First-principles data

Compound & Space group & System & Functional & Ionization potential [eV] \\
\hline
magnesium cadmium telluride Mg2CdTe3 & Cc & (010)-oriented surface, thickness t = 13.7 Å & TASK & 6.11 \\